Calculated properties

## AlInV2O8 [C2/m]
DFT-HSE06 results
remark: doubtful: it includes the strain energy of another functional's geometry
E_f: -2.45 eV per atom

## IrAsTe [P21/c], (001) surface, 9.3 Å film
DFT-HSE06 results
calculated E_gap: 0.63 eV

## NaO [Immm], (010) surface, 14.5 Å film
HISS results
calculated lowest direct bandgap: 3.853 eV

## Hf₂ZrN₂ [R3m], neutral Hf vacancy (V_Hf) (site 2 of 2), 35-atom cell
DFT-r2SCAN results
remark: doubtful: the average over energy may be far from the value at the Fermi level itself, and can even change the other way
density of states within about 0.4 eV of the Fermi energy: 0.487 states/eV per atom

## MgZr₂Sn [I4/mmm], (100) surface, 4.3 Å film
DFT-PBEsol results
surface energy per unit area: 1.44 J m⁻²

## CdAlAsSe [R3m], Ga substituting for Al, 1 in 7
DFT-HSE06 results
substitution energy E_sub: 0.46 eV

## Zn₂SbNi₃O₈ [R3̄m], Ga substitutional on Zn (Ga_Zn), 1 in 4
DFT-r2SCAN results
remark: not the ground state
length of lattice vector a: 5.892 angstrom
lattice parameter c: 14.91 angstrom
average distance from the dopant site to its 4 nearest neighbors: 1.895 angstrom
per-atom volume change ΔV/V_0: 0.165 %

## ZrSnS4 [P21], (100) surface, 12.5 Å film
DFT-r2SCAN results
⟨d_NN⟩: 2.450 angstrom
slab thickness d between the centres of the outermost atoms: 12.13 angstrom
shortest interatomic contact: 2.388 angstrom

## Zr₃Co₈In [P3m1], Fe substitutional on Co (Fe_Co) (site 2 of 4), 1 in 24
DFT-r2SCAN results
length of lattice vector a: 4.910 angstrom
lattice parameter c: 8.041 angstrom
average distance from the dopant site to its 6 nearest neighbors: 2.492 angstrom
per-atom volume change ΔV/V_0: 0.326 %

## LaTi₂Rh₂ [I4/mmm], Lu substitutional on La (Lu_La), 1 in 5
PET-OMAD-S (machine-learned potential) results
substitution energy E_sub: 0.20 eV

## SrLa₂P₂N₆ [P1̄], neutral P vacancy (V_P), 33-atom cell
DFT-r2SCAN results
net spin magnetisation per cell: 1 μB
highest spin magnetic moment among all atomic sites: 0.190 μB

## TiSi₇C₈ [Cm], neutral C vacancy (V_C) (site 1 of 8), 32-atom cell
DFT-PBEsol results
calculated widest band gap in the vicinity of the Fermi level: 0.819 eV
calculated energy gap between occupied and unoccupied states: 0.000 eV

## calcium titanate-type MgAl₂O₄, Ag substitutional on Mg (Ag_Mg), 1 in 10
DFT-r2SCAN results
substitution energy E_sub: 6.95 eV

## SrCuAs [P63/mmc], Zn substituting for Cu, 1 in 8
DFT-HSE06 results
calculated energy gap between occupied and unoccupied states: 0.000 eV

## Sr₆Ca₆SnSi₅ [P6̄]
GAM results
E_f: 0.03 eV per atom

## Rb₂MnHgCl₆ [R3̄], (112̄0) surface, 10.9 Å film
HSE12s results
remark: not the ground state
EA: 3.82 eV

## Pd₃ZnIn₂ [P4/mmm], (101) surface, 9.0 Å film
DFT-r2SCAN results
surface energy per unit area: 1.34 J m⁻²

## BaPdGe₃ [I4mm], (100) surface, 9.1 Å film
r2SCAN+SOC results
work function Φ: 3.69 eV

## Tl₂SeBr₆ [I4/m]
DFT-PBEsol results
single-crystal elastic constant C33: 26.27 GPa
single-crystal elastic constant C44: 3.79 GPa
Poisson's ratio (Voigt–Reuss–Hill average): 0.378
longitudinal wave speed c_L in a polycrystal: 2.059 km/s
transverse sound velocity v_t of the polycrystalline aggregate: 0.912 km/s
Debye characteristic temperature from elastic data: 98.82 K

## LaTaN₂O [Pbcm], (010) surface, 5.6 Å film
DFT-r2SCAN results
surface energy per unit area: 1.36 J m⁻²

## cattierite (CoS₂), (001) surface, 8.1 Å film
DFT-PBEsol results
surface energy per unit area: 0.54 J m⁻²

## Na₂FeSe₂ [Ibam], Al substitutional on Fe (Al_Fe), 1 in 6
DFT-HSE06 results
remark: not the ground state
length of lattice vector a: 6.725 angstrom
cell length b: 11.85 angstrom
lattice parameter c: 5.983 angstrom
average distance from the dopant site to its 4 nearest neighbors: 2.384 angstrom
per-atom volume change ΔV/V_0: 2.251 %

## Ba4Au3 [R-3m], (10-11) surface, 9.4 Å film
DFT-HSE06 results
density of states within about 0.2 eV of the Fermi energy: 0.818 states/eV per atom

## PtPd₉Zn₂ [P4/mmm], neutral Pt on the Zn site (Pt_Zn), 48-atom cell
HSEsol results
density of states within about 0.4 eV of the Fermi energy: 0.822 states/eV per atom